crystal, symmetry, system, method, remark, result
nickel, Fm-3m, "+1.5% biaxial strain in the (110) plane, other dimensions held", SevenNet-0 (machine-learned potential), -, strain-induced change in total energy 7.516 meV atom⁻¹; mean in-plane stress (negative in compression) 7.166 GPa
ScAgV2O7, C2, -1.6% uniaxial strain along [100], PBEsol, -, "strain-induced change in total energy 0.874 meV atom⁻¹; σ (uniaxial, tension positive) -1.195 GPa"
GeSi6C, Amm2, -0.75% uniaxial strain along [001], PET-MAD-S 1.6 (machine-learned potential), -, "strain-induced change in total energy 0.371 meV atom⁻¹; σ (uniaxial, tension positive) -0.915 GPa"
Hf4ZrTi3O4, Cm, "+1.6% biaxial strain in the (010) plane, other dimensions held", MACE-MPA-0 (machine-learned potential), -, strain-induced change in total energy 8.726 meV atom⁻¹; mean in-plane stress (negative in compression) 5.784 GPa
BaCaNH, P63mc, "+2.4% uniaxial strain along [0001], other dimensions held", r2SCAN, -, "strain-induced change in total energy 2.182 meV atom⁻¹; σ (uniaxial, tension positive) 1.781 GPa"
ordered InP0.4As0.6, I-4m2, +0.8% biaxial strain in the (110) plane, PET-OMat-S (machine-learned potential), -, strain-induced change in total energy 0.800 meV atom⁻¹; mean in-plane stress (negative in compression) 0.576 GPa
beta-copper(I) gallium oxide, -, "-2.4% biaxial strain in the (010) plane, other dimensions held", PBEsol, -, strain-induced change in total energy 11.22 meV atom⁻¹; mean in-plane stress (negative in compression) -6.405 GPa
Cs2HfF4Br2, C2/m, +3% biaxial strain in the (001) plane, r2SCAN, -, strain-induced change in total energy 3.080 meV atom⁻¹; mean in-plane stress (negative in compression) 0.713 GPa
Hf2CS MAX phase, P63/mmc, -1% biaxial strain in the (0001) plane, PET-OMAD-S (machine-learned potential), -, strain-induced change in total energy 3.058 meV atom⁻¹; mean in-plane stress (negative in compression) -3.435 GPa
La3Li2Sn2, Immm, +1.2% biaxial strain in the (001) plane, PET-MAD-S 1.6 (machine-learned potential), -, strain-induced change in total energy 2.322 meV atom⁻¹; mean in-plane stress (negative in compression) 1.071 GPa
cadmium(II) oxide, Fm-3m, +2% biaxial strain in the (110) plane, PET-MAD-S 1.6 (machine-learned potential), -, strain-induced change in total energy 7.011 meV atom⁻¹; mean in-plane stress (negative in compression) 4.274 GPa
Mg4ZnGa, P4/mmm, +3% uniaxial strain along [100], PBEsol, doubtful, strain-induced change in total energy 2.104 meV atom⁻¹
Fe4CoPd2Ni, I4/mmm, "+2.4% biaxial strain in the (001) plane, other dimensions held", SevenNet-l3i5 (machine-learned potential), -, strain-induced change in total energy 12.78 meV atom⁻¹; mean in-plane stress (negative in compression) 6.283 GPa
MnPd8, I4/mmm, "-1.5% biaxial strain in the (110) plane, other dimensions held", PET-OMat-S (machine-learned potential), -, strain-induced change in total energy 5.903 meV atom⁻¹; mean in-plane stress (negative in compression) -4.085 GPa
ordered Hf0.5Ti0.5Si2, F222, +1.2% biaxial strain in the (001) plane, MACE-MPA-0 (machine-learned potential), -, strain-induced change in total energy 4.219 meV atom⁻¹; mean in-plane stress (negative in compression) 3.597 GPa
MgMnO2, P21/m, +2.25% shear strain between [100] and [010], PET-OMat-S (machine-learned potential), -, strain-induced change in total energy 1.215 meV atom⁻¹; shearing stress 1.653 GPa
BaLaFeTaO6, I-4, "-2.4% uniaxial strain along [100], other dimensions held", PBEsol, doubtful, strain-induced change in total energy 6.217 meV atom⁻¹
Ti3Co5, Cmmm, -0.5% uniaxial strain along [001], MEAM (force field), -, "strain-induced change in total energy 0.073 meV atom⁻¹; σ (uniaxial, tension positive) -0.327 GPa"
Zr3Ga4, Immm, +1% biaxial strain in the (001) plane, MACE-MPA-0 (machine-learned potential), -, strain-induced change in total energy 2.642 meV atom⁻¹; mean in-plane stress (negative in compression) 2.201 GPa
Sr6Ca6SnSi5, P-6, -1.5% biaxial strain in the (0001) plane, PBEsol, -, strain-induced change in total energy 3.463 meV atom⁻¹; mean in-plane stress (negative in compression) -1.196 GPa
NaZn4As3, R-3m, +1.6% uniaxial strain along [11-20], PET-OMat-S (machine-learned potential), -, "strain-induced change in total energy 1.156 meV atom⁻¹; σ (uniaxial, tension positive) 1.063 GPa"
ordered Sc0.75In0.25N, C2/c, +3% biaxial strain in the (001) plane, MACE-MPA-0 (machine-learned potential), -, strain-induced change in total energy 25.65 meV atom⁻¹; mean in-plane stress (negative in compression) 11.13 GPa
Ag6GeSO8, I41/amd, +3% shear strain between [100] and [001], r2SCAN, -, strain-induced change in total energy 1.049 meV atom⁻¹; shearing stress 0.808 GPa
ordered Mn8Sn0.5Ge0.5, C2/m, "+3.6% uniaxial strain along [010], other dimensions held", r2SCAN, -, "strain-induced change in total energy 16.09 meV atom⁻¹; σ (uniaxial, tension positive) 12.03 GPa"